Calculated properties

[HSE06 + spin-orbit coupling] InAsF6 (No. 148), electrons: Seebeck coefficient α for a doping density of 1e+18/cm³ at 900 K = -704 μV K⁻¹, Seebeck coefficient α for a doping density of 1e+19/cm³ at 900 K = -505 μV K⁻¹, Seebeck coefficient α for a doping density of 1e+20/cm³ at 900 K = -310 μV K⁻¹, Seebeck coefficient α for a doping density of 1e+21/cm³ at 900 K = -133 μV K⁻¹